Calculated properties

Sr₃Pt₇Zn₂ (space group R3̄m) by r2SCAN meta-GGA -> Pt 5d PDOS per atom integrated over occupied states 9.3, occupied Pt 5d band centre relative to EF -3.11 eV, Zn 3d PDOS per atom integrated over occupied states 10, occupied Zn 3d band centre relative to EF -7.42 eV